When an N vacancy near the interface of Si3N4 on the polar faces of Al0.25Ga0.75N (1.4 Å into the amorphous Si3N4 from interface 2, the N face, (000-1), of Al0.25Ga0.75N against Si3N4, at a site bonded to 3 Si) is calculated with TASK (remark: one site in one model; shallow levels aren't counted), the q(E_F = E_VBM), Al0.25Ga0.75N is 1 e and the stable defect charge state at E_F = E_C of Al0.25Ga0.75N is -1 e.